We ran rev-vdW-DF2 on an ordered monolayer of the thiol C12H23F3S (R-SH → RS* + ½ H2, R = 12,12,12-trifluorododecyl) on pristine Co(0001) (molecules packed at 3.81 per nm², 1 to a cell) (remark: this kind of calculation missed its lab check; such changes were mostly too negative) and found that its work function shift ΔΦ on coating is -1.06 eV.
When the Co–La pair (neutral atoms, isolated) (lowest state found, referenced to the free atoms) is calculated with scalar-relativistic r²SCAN (remark: not checked against measurements), the pair interaction energy at an interatomic distance of 0.7 Å is 676.8 eV, the pair interaction energy at an interatomic distance of 0.8 Å is 395.5 eV and the pair interaction energy at an interatomic distance of 0.9 Å is 228.9 eV.
When monoclinic P21/c HfO2 with 18.8% cation-site Nd doping and 4.69% of O sites vacant for charge compensation (fully relaxed, single Hf26Nd6O61 SQS) is calculated with r²SCAN+rVV10, the Bader charge of Nd (average) is 2.20 e, the Bader charge of Hf (average) is 2.71 e and the Bader charge of O (average) is -1.37 e.
We ran DD-PBE0 on HSE06 geometries on the vacancy-P pair (v_Si–P_Si) in 4H-SiC in P63mc (4H polytype, charge 0, spin 3/2, on the hexagonal site of Si and the quasi-cubic site of Si, about Cs symmetry, nucleus: Si with 4 C at 1.83 to 1.92 Å, 4.92 Å from the atom with the most spin, mean of 2 alike) and found that its spin density integrated over the atom's Voronoi cell is 0.009 electrons.
When C substituting for one Mo atom at a depth of 3.0 Å in Mo(100) (relaxed C position: off-site) is calculated with r²SCAN+rVV10 on rescaled rev-vdW-DF2 geometries (remark: the same calculation in rev-vdW-DF2 missed its lab check on pure metals), the energy cost of replacing one molybdenum atom by carbon, relative to gaseous CH4 less 2 H2 and to solid molybdenum is 3.94 eV and the energy change on moving the impurity to this site from an equivalent site 4.6 Å below the surface is -0.23 eV.
We ran r²SCAN + T-matrix and Boltzmann transport on a Mn atom occupying a Mg lattice site (Mn_Mg) in MgO (neutral defect with 5 unpaired electrons) (remark: this method missed its lab check; leaves out scattering by the defect's spin or reorientation) and found that its kL (300 K, defect conc. 1e17 cm⁻³) is 53.8 W/(m·K), its phononic thermal conductivity at 300 K with 1 × 10¹⁸ defects per cubic centimeter is 53.6 W/(m·K), its lattice heat conductivity for 1 × 10¹⁹ defects per cubic centimeter at 300 K is 52.4 W/(m·K), its κph (T = 300 K, N_def = 1 × 10²⁰ cm⁻³) is 45.6 W/(m·K) and its 300 K lattice thermal conductivity at a defect density of 1E21 cm-3 is 28.5 W/(m·K).
When the gas-phase EI fragmentation C2F3Cl + e⁻ → [CFClCF]⁺ + F + 2e⁻ (parent molecule: chlorotrifluoroethylene) is calculated with CCSD(T)//ωB97X-D3(BJ) (remark: a ground state's spin is unsure), the thermochemical reaction threshold ΔE(0 K) is 15.24 eV.
When the reaction O-H* + MoCl5 → O-MoCl4* + HCl at a full inhibitor layer of 1,3-diisopropylimidazol-2-ylidene (bound by IiPr → IiPr*; 0.9 per nm²) on amorphous Al2O3 with 7.2 OH/nm² (1.11 nm² of surface per supercell) is calculated with HSE06-D3(BJ)//r²SCAN+rVV10 (remark: not checked against measurements; one patch of a glass that a learned potential made; the slab has a lower form), the ETS − E(separated reactants) is -1.60 eV, the activation barrier from the adsorbed state is 0.58 eV, the transition-state destabilization by the inhibitor (positive if raised), inhibited minus uninhibited surface at their respective best sites is -0.16 eV, the reaction energy to the adsorbed products, relative to the separated reactants is -2.69 eV and the net reaction energy with reactants and products at infinite separation is -2.27 eV.
We ran PBE0-D3(BJ) on the gas-phase reaction ZrCl2(NMe2)2 → ZrCl(NMe2)2 + Cl (remark: not checked against measurements) and found that its bond dissociation enthalpy at 298 K is 500.4 kJ mol⁻¹ and its ΔS(298 K, 1 bar) for the reaction is 128 J/(mol K).
We ran r²SCAN+rVV10//rev-vdW-DF2 on SiHCl(ads) → SiCl(ads) + H(ads) on Ni-terminated δ-Ni2Si(100) (axes b < a < c) (remark: the same calculation in rev-vdW-DF2 missed its lab check; the top lies below the separated reactants or products) and found that its activation energy (Ea) relative to the adsorbed reactant state is 0.29 eV.
When tricarbonyl(1,3-cyclohexadiene)ruthenium adsorbed on amorphous SiO2 with 4.1 Si-CH3 per nm² (adsorbed without dissociation, 0.69/nm²) is calculated with r²SCAN+rVV10 (remark: one small patch, and a learned potential made the glass), the minimum nonbonded H(ads)···O(surf) distance is 2.40 Å.
We ran DFT-r2SCAN on C on O's site next to Si on Hf's site in HfZrO4 in Pc (polar orthorhombic phase, Hf and Zr in alternate (001) planes, charge -2, on the O site with 2 Hf at 2.13 to 2.25 Å and 2 Zr at 2.13 to 2.26 Å) (remark: such values missed their lab check) and found that its initial-state O 1s core-level shift ΔEB with respect to the perfect crystal for the atom at 3.1 Å from the defect centre is -0.34 eV, its initial-state O 1s core-level shift ΔEB with respect to the perfect crystal for the atom at 3.2 Å from the defect centre is -0.26 eV, its initial-state O 1s core-level shift ΔEB with respect to the perfect crystal for the atom at 3.4 Å from the defect centre is -0.21 eV, its initial-state O 1s core-level shift ΔEB with respect to the perfect crystal for the atom at 3.6 Å from the defect centre is -0.43 eV and its initial-state O 1s core-level shift ΔEB with respect to the perfect crystal for the atom at 3.9 Å from the defect centre is -0.19 eV.